Computed values

rhombohedral tin ditelluride (R-3m, no. 166), on the lattice of TiTe2 | r2SCAN+D3(BJ) | D(E) averaged from about 0.2 eV below to about 0.2 eV above EF: 0.581 states/eV per atom | average vF: 6.649 10⁵ m/s